{"formula": "trigonal SrCdSbH", "sg": "#156", "case": "using the SrZnSbH cell parameters", "xc": "hybrid DFT (HSE06)", "calculated energy band gap [eV]": 1.68}
{"formula": "Sr3YAl8", "sg": "P3m1", "xc": "r2SCAN+SOC", "mean atomic volume [Å³/atom]": 22.6}
{"formula": "YNi2Cu4", "sg": "I4/mmm", "xc": "DFT (r2SCAN)", "mean atomic volume [Å³/atom]": 13.3}
{"formula": "monoclinic NaLi3H4Se4", "sg": "#5", "xc": "r2SCAN+D3(BJ)", "electron band mass [m_0]": 0.40}
{"formula": "VMoSiGe3", "sg": "Cm", "xc": "MS-PBEl", "remark": "doubtful: it includes the strain energy of another functional's geometry", "heat of formation [eV/atom]": -0.26}
{"formula": "orthorhombic RuPdInGa", "sg": "#47", "xc": "DFT (r2SCAN)", "calculated energy band gap [eV]": 0.00}
{"formula": "rhombohedral Zn3Sc2O6", "sg": "#160", "xc": "r2SCAN+rVV10", "directionally averaged hole effective mass (harmonic mean) [m_0]": 1.147}
{"formula": "tetragonal La2ScInO", "sg": "#123", "xc": "hybrid DFT (HSE06)", "mean atomic volume [Å³/atom]": 23.9}
{"formula": "NbMo2", "sg": "Cmcm", "xc": "hybrid DFT (HSE06)", "DOS near E_F (about ±0.2 eV) [states/eV per atom]": 0.386}
{"formula": "Al2SSe2", "sg": "Cm", "xc": "DFT (PBEsol)", "heat of formation [eV/atom]": -0.88}
{"formula": "tetragonal Cu2InAlS4", "sg": "#121", "xc": "DFT (r2SCAN)", "mean atomic volume [Å³/atom]": 19.7}
{"formula": "triclinic In2IClBr4", "sg": "#1", "xc": "B1WC", "remark": "doubtful: it includes the strain energy of another functional's geometry", "alloy formation enthalpy from the Cm parent compounds InClBr2 and InIBr2 [meV/atom]": -0.253}
{"formula": "hexagonal NbNiGe", "sg": "#186", "xc": "DFT (PBEsol)", "basal-plane ρλ [10⁻¹⁶ Ω m²]": 63.81, "out-of-plane (c-axis) ρλ product [10⁻¹⁶ Ω m²]": 9.273, "VRH Poisson's ratio": 0.289, "polycrystalline longitudinal sound velocity [km s⁻¹]": 5.884, "polycrystalline transverse sound velocity [km s⁻¹]": 3.204, "elastic Debye temperature θ_D [K]": 440.0}
{"formula": "orthorhombic MgCd2Se3", "sg": "#36", "xc": "DFT (PBEsol)", "heat of formation [eV/atom]": -0.78}
{"formula": "LiRuF6", "sg": "R-3", "xc": "DFT (r2SCAN)", "mean atomic volume [Å³/atom]": 12.3}
{"formula": "trigonal Pt3Ag2Cu", "sg": "#164", "xc": "EAM (force field)", "remark": "without LO-TO splitting", "highest-frequency Γ mode without LO–TO splitting [cm^-1]": 234}
{"formula": "LuFClI", "sg": "R3m", "case": "on the lattice of LaFClI", "xc": "HISS", "calculated minimum direct band gap [eV]": 4.728}
{"formula": "rhombohedral Na2Li2CaP2", "sg": "#166", "xc": "DFT (r2SCAN)", "calculated energy band gap [eV]": 1.64}
{"formula": "Cr5Al", "sg": "P4/mmm", "xc": "hybrid DFT (HSE06)", "remark": "doubtful: it includes the strain energy of another functional's geometry", "heat of formation [eV/atom]": 0.00}
{"formula": "hexagonal Ca2Ag6AlGa3", "sg": "#187", "xc": "DFT (r2SCAN)", "remark": "without LO-TO splitting", "highest-frequency Γ mode without LO–TO splitting [cm^-1]": 293}
{"formula": "tetragonal BaMnGa2Ge", "sg": "#123", "case": "-1.2% biaxial strain parallel to (100)", "xc": "hybrid DFT (HSE06)", "calculated energy band gap [eV]": 0.00}
{"formula": "cubic Ba2ZrNbO6", "sg": "#225", "case": "under an applied pressure of 4 GPa", "xc": "DFT (r2SCAN)", "electron-phonon resistivity at 300 K [uOhm cm]": 15.0}
{"formula": "orthorhombic NbCuZn2", "sg": "#65", "xc": "r2SCAN+SOC", "DOS near E_F (about ±0.4 eV) [states/eV per atom]": 0.388}
{"formula": "tetragonal LuCoIrGe2", "sg": "#119", "case": "-0.75% biaxial strain parallel to (001)", "xc": "DFT (r2SCAN)", "relative change in the (001) interplanar spacing [%]": 0.606}